Simulation summary

Crystal, System, Functional, Remark, "Calculated second-lowest gap impurity band, mean position relative to the valence band maximum [eV]", "Calculated lowest energy of the second-lowest impurity band in the forbidden gap, measured from the valence-band maximum [eV]", Calculated top of the second-lowest impurity-state band lying in the gap relative to the valence band maximum [eV], Band filling of the second-lowest impurity band inside the gap [%], Fraction on the magnesium atom of the second-lowest impurity band in the gap [%], Share on Mg's neighbours of the second-lowest impurity band in the gap [%]
P63mc 4H-SiC with 2.78% Mg occupancy of the C sublattice (1.3×10²¹ cm⁻³), "periodic array of neutral dopants, site beside 4 Si (quasi-cubic), at the undoped r2SCAN lattice, site symmetry 1, no spin-orbit coupling", r2SCAN meta-GGA, "not checked against measurements; another form is close in energy, and other methods may prefer it", 1.84, 1.70, 1.99, 100, 3, 34